First-principles data

1. MoVSn2Se8 (space group Pm), -0.8% biaxial strain in the (001) plane: rev-vdW-DF2 near-Fermi-level density of states (DOS, window half-width ≈ 0.4 eV) 0.398 states/eV per atom, elastic strain energy 0.677 meV per atom, mean in-plane normal stress in the tension-positive convention -0.535 GPa
2. Al11PtTa4 (space group C222): LAK near-Fermi-level density of states (DOS, window half-width ≈ 0.4 eV) 0.312 states/eV per atom
3. Sc2YN3 (space group C2/m): GGA-PBE near-Fermi-level density of states (DOS, window half-width ≈ 0.4 eV) 0.039 states/eV per atom
4. TaWS3Se (space group P3m1): DFT-LDA near-Fermi-level density of states (DOS, window half-width ≈ 0.4 eV) 0.350 states/eV per atom
5. PbNbO3 (space group I4/m): GGA-PBE near-Fermi-level density of states (DOS, window half-width ≈ 0.4 eV) 0.283 states/eV per atom
6. TiWO4 (space group Pmn21): r2SCAN meta-GGA near-Fermi-level density of states (DOS, window half-width ≈ 0.4 eV) 0.407 states/eV per atom
7. Ti5Nb2C3N4 (space group R3m): r2SCAN meta-GGA near-Fermi-level density of states (DOS, window half-width ≈ 0.4 eV) 0.328 states/eV per atom
8. TiPt4Te6Se4 (space group P3m1): r²SCAN+rVV10 near-Fermi-level density of states (DOS, window half-width ≈ 0.4 eV) 0.332 states/eV per atom
9. C14 Fe2Nb, -4.5% biaxial strain in the (0001) plane: GGA-PBEsol (remark: doubtful) near-Fermi-level density of states (DOS, window half-width ≈ 0.4 eV) 1.221 states/eV per atom, spin polarization around the Fermi energy 9.37 %, largest atomic spin magnetic moment 0.737 Bohr magnetons, elastic strain energy 90.63 meV per atom, mean in-plane normal stress in the tension-positive convention -26.78 GPa
10. CrFePtNi (space group Pmm2), +1.5% biaxial strain in the (100) plane: r2SCAN meta-GGA near-Fermi-level density of states (DOS, window half-width ≈ 0.4 eV) 0.800 states/eV per atom, spin polarization around the Fermi energy -3.13 %, largest atomic spin magnetic moment 3.193 Bohr magnetons, elastic strain energy 6.252 meV per atom, mean in-plane normal stress in the tension-positive convention 5.345 GPa
11. GaIn3Y2N6 (space group Pmm2), at 4 GPa: GGA-PBEsol near-Fermi-level density of states (DOS, window half-width ≈ 0.4 eV) 0.046 states/eV per atom
12. ZrTa3Si2 (space group Pmc21), +1.5% biaxial strain in the (001) plane: GGA-PBEsol near-Fermi-level density of states (DOS, window half-width ≈ 0.4 eV) 0.585 states/eV per atom, elastic strain energy 8.013 meV per atom, mean in-plane normal stress in the tension-positive convention 4.928 GPa